Simulation summary

formula & space group & system & theory & remark & result \\
\hline
alpha-alumina & - & Ga_{Al}-La_{Al} complex, charge +2, spin 1, about C1 symmetry, nucleus: La with 10 O at 2.14 to 3.01 Å, part of the defect, 4.19 Å from the atom with the most spin & PBEsol on HSE06 geometries & the isotropic part lacks core polarization & isotropic ¹³⁹La hyperfine coupling a 9.77 MHz; axial ¹³⁹La hyperfine coupling b (A∥ = a + 2b) 21.8 MHz \\
α-quartz SiO2(10-10) with 7.6 vicinal silanols per nm² & - & etch step (*O)SiF3 + HCl(g) → *OH + SiClF3(g) (HCl breaking the last Si-O back bond; once the site has reacted with 2 HF), 1.31 nm² cell & HSE06-D3(BJ)//r2SCAN+rVV10 & - & computed gap of the thin slab with its surface states (before the step) 7.29 eV; highest occupied level of the slab (before the step, relative to vacuum) -9.28 eV; lowest unoccupied level of the slab (before the step, relative to vacuum) -2.00 eV; computed gap of the thin slab with its surface states (after the step, with any gaseous product gone) 7.48 eV; highest occupied level of the slab (after the step, with any gaseous product gone, relative to vacuum) -9.43 eV; lowest unoccupied level of the slab (after the step, with any gaseous product gone, relative to vacuum) -1.94 eV \\
monoclinic hafnium oxide & - & C_{O}-Y_{Hf} complex, charge +2, spin 1/2, on the O site with 3 Hf at a mean 2.08 Å, about C1 symmetry, nucleus: O with 1 C at 1.41 Å and 3 Hf at 2.22 to 2.52 Å, 1.41 Å from the atom with the most spin & PBEsol on HSE06 geometries & - & isotropic ¹⁷O hyperfine coupling a -3.51 MHz; axial ¹⁷O hyperfine coupling b (A∥ = a + 2b) -14.0 MHz; quadrupole coupling eQVzz/h of ¹⁷O -7.13 MHz; net spin on the atom (in its Voronoi cell) 0.092 electrons \\
beta-gallium oxide & C2/m, monoclinic & Be_{Ga}-V_{O} complex, charge -1, on the O site with 3 Ga at 1.84 to 1.94 Å and the Ga site with 6 O at 1.94 to 2.07 Å, atom: Ga with 3 O at 1.90 to 1.95 Å and 1 Ga at 2.43 Å, 1.6 Å from the defect & r²SCAN & the vacancy's electrons may be shared out unevenly & Bader charge of Ga (ground state) 1.31 e; change in the Bader charge of Ga (from the perfect crystal) -0.60 e \\
Sb_5/NH-TiN(111) (full NH layer on the next N sites) & - & lowest-energy geometry found, no chemical reaction with the support & RPBE & the same calculation in r2SCAN+rVV10 missed its lab check; another search's cluster is lower in this method; an idealized termination & binding energy per atom against free atoms (positive if bound) 2.00 eV; energy to split into adsorbed clusters of 3 and 2 atoms 1.83 eV \\
polar-face SiO2/4H-SiC structure with one Si atom near the interface replaced by La & - & in 4H-SiC, 0.9 Å from C-face SiO2/4H-SiC(000-1) interface 2, site coordinated by 4 C & TASK & one site in one model; includes a wider rearrangement of the stack & effective correlation energy U (charge 0) 0.97 eV \\
Si vacancy with added 3 H near the interface of pseudomorphic Si0.5Ge0.5 on Si(001) & - & Si side of interface 1, d = 3.4 Å & r²SCAN & one site in one model; one charge is only metastable; the same calculation in HSE06 missed its lab check & transition level above valence band of Si0.5Ge0.5 (+1/0) -0.41 eV \\
wurtzite gallium nitride & P6_3mc, hexagonal & Li_{Ga}-V_{N} complex, charge 0, spin 1/2, about Cs symmetry, nucleus: Ga with 4 N at 1.93 to 1.99 Å, 5.27 Å from the atom with the most spin, mean of 2 alike & r2SCAN on HSE06 geometries & this charge is never the stable one & quadrupole coupling eQVzz/h of ⁶⁹Ga 14.8 MHz; net spin on the atom (in its Voronoi cell) 0.005 electrons \\